Simulation summary

compound & symmetry & case & theory & remark & result \\
\hline
orthorhombic Ru$_2$Ir$_2$PtB$_5$ & Imm2, #44 & - & RPBE & - & E$_{ad}$ of N using RPBE 0.07 eV \\
BaAg2Ge2 & I4/mmm & - & RPBE & - & E$_{ad}$ of N using RPBE 0.66 eV \\
tetragonal Ho$_4$SnSe$_3$(100) & I4/mmm, #139 & - & RPBE & - & E$_{ad}$ of N using RPBE 0.04 eV \\
tetragonal Ta$_5$W$_3$ & P4/mmm, #123 & - & RPBE & −2.00 eV on another face & E$_{ad}$ of N using RPBE -2.47 eV \\
monoclinic Cu$_4$Al$_3$ & Pm, #6 & - & RPBE & - & E$_{ad}$ of N using RPBE -0.63 eV \\
Ac4Ir2Cl & R-3m & (0001) surface & RPBE & - & E$_{ad}$ of N using RPBE 0.02 eV \\
tetragonal ScTiO(001) & P4/nmm, #129 & - & RPBE & - & E$_{ad}$ of N using RPBE -0.89 eV \\
cubic Y$_4$AlSe$_3$(100) & Pm$\bar{3}$m, #221 & slab: large & RPBE & - & E$_{ad}$ of N using RPBE -0.46 eV; NH$_2$ adsorption energy (RPBE) -0.58 eV; RPBE adsorption energy of N relative to that of NH$_2$ 0.13 eV \\
Ca4Ga3Ge & Pmm2 & (001) surface & RPBE & - & E$_{ad}$ of N using RPBE -0.38 eV \\
orthorhombic CaSn(010) & Cmcm, #63 & - & RPBE & - & E$_{ad}$ of N using RPBE 0.45 eV \\
tetragonal Nd$_4$Bi$_3$Te & I4/mmm, #139 & - & RPBE & - & E$_{ad}$ of N using RPBE 0.57 eV \\
tetragonal Tl$_2$CoF$_4$(001) & I4/mmm, #139 & - & RPBE & relaxed again to a c axis 12% longer than its try's & E$_{ad}$ of N using RPBE 5.00 eV \\